Computed values

TiTaNbCo9 in P4mm, -1% biaxial strain in the (001) plane / PET-OMat-S (machine-learned potential) / volume: 11.7 Å³ per atom